According to DFT (r2SCAN), tetragonal Mn$_2$NiBe (211) [P4/nmm, No. 129] has a work function φ of 3.98 eV. At the DFT (r2SCAN) level, the (110) surface of TiIr2Zn [Fm-3m] shows a work function φ of 4.75 eV. According to DFT (r2SCAN), the (101) surface of Ni3Si2 [P21/m] (no spin) has a work function φ of 4.73 eV. At the DFT (r2SCAN) level, orthorhombic ScPtAl (201) [Pnma, No. 62] shows a work function φ of 3.80 eV. At the DFT (r2SCAN) level, the (021) surface of ReMn2B [Cmcm] shows a work function φ of 4.12 eV. At the DFT (r2SCAN) level, cubic Ta$_3$Os (211) [Pm$\bar{3}$n, No. 223] shows a work function φ of 4.15 eV. According to DFT (r2SCAN), L12 Pt$_3$Ga (111) has a work function φ of 5.06 eV. According to DFT (r2SCAN), orthorhombic Ag$_3$Sn (001) has a work function φ of 4.35 eV. At the r2SCAN+rVV10 level, trigonal AgTe$_2$ (11$\bar{2}$1) [P$\bar{3}$m1, No. 164] shows a work function φ of 5.01 eV. According to DFT (r2SCAN), hexagonal LuMn$_3$B$_2$ (20$\bar{2}$1) [P6/mmm, No. 191] has a work function φ of 3.90 eV. According to DFT (r2SCAN), cubic Sc$_3$SnB (310) [Pm$\bar{3}$m, No. 221] has a work function φ of 3.31 eV. At the r2SCAN+rVV10 level, the (10-11) surface of CaAl2Sb2 [R-3m] shows a work function φ of 3.77 eV. According to DFT (r2SCAN), alpha-WB (112) has a work function φ of 4.78 eV. According to DFT (r2SCAN), the (0001) surface of CrTc2C2 [P63/mmc] (no spin) has a work function φ of 4.30 eV. At the DFT (r2SCAN) level, the (210) surface of Y2InSi2 [P4/mbm] shows a work function φ of 3.97 eV. At the r2SCAN+rVV10 level, tetragonal ZrSnS (100) [P4/nmm, No. 129] shows a work function φ of 4.61 eV.